Calculated properties

amorphous InGaZnO<sub>4</sub> quenched at 3 K/ps, O atom (bonded to 3 In and 1 Ga; 3.14 Å from the defect) at interstitial H (charge -1; as H on metal; nearest metals Zn at 1.8 Å, Zn at 2.0 Å, Ga at 2.0 Å, Ga at 2.8 Å and Zn at 3.1 Å) by DFT-r2SCAN (remark: such values missed their lab check; a learned potential made the glass; usually not the lowest form at this charge) => NQCC C_Q for ¹⁷O -2.34 MHz, asymmetry η<sub>Q</sub> of the quadrupole coupling tensor 0.60
a-Ga-Zn-O (cation ratio Ga:Zn = 1:1), O atom (bonded to 1 Ga and 2 Zn; 2.78 Å from the defect) at an O vacancy (charge +2; the missing O was bonded to 1 Ga and 3 Zn; nearest metals Ga at 2.5 Å, Zn at 2.6 Å, Zn at 2.7 Å, Zn at 2.8 Å and Ga at 3.6 Å) by HSE06 on r2SCAN geometries (remark: such values missed their lab check; a learned potential made the glass; includes a lasting rearrangement of the glass; the sign means little, as η is near 1) => NQCC C_Q for ¹⁷O -5.30 MHz
a-In-Zn-O (cation ratio In:Zn = 1:2), O atom (bonded to 1 In and 3 Zn at 1.96 to 2.18 Å), quenched structure 1, no defects by DFT-r2SCAN (remark: such values missed their lab check; a learned potential made the glass) => NQCC C_Q for ¹⁷O 1.73 MHz, asymmetry η<sub>Q</sub> of the quadrupole coupling tensor 0.56
amorphous In-Ga-Zn oxide (In:Ga:Zn = 3:2:1), O atom (bonded to 3 In and 1 Zn; 3.94 Å from the defect) at an O vacancy holding one H (charge +1; as H on metal; the missing O was bonded to 2 In and 2 Ga; nearest metals Ga at 2.1 Å, In at 2.2 Å, In at 2.2 Å, Ga at 2.4 Å and In at 3.5 Å) by HSE06 on r2SCAN geometries (remark: such values missed their lab check; a learned potential made the glass) => NQCC C_Q for ¹⁷O 1.37 MHz